First-principles data

Compound; System; Method; Remark; Mean bond length of Ca [Å]; Shortest bond of Ca [Å]; Effective coordination number of Ca; Largest displacement of Ca from its ideal site [Å]; Mean bond length of La [Å]; Shortest bond of La [Å]
CaTiO3-based perovskite alloy with 4 La on the Ca sublattice and 4 Sc on the Ti sublattice per 8 formula units; single SQS, zero stress, space group P1; r2SCAN+rVV10; not checked against measurements; 2.493; 2.289; 6.9; 0.27; 2.526; 2.297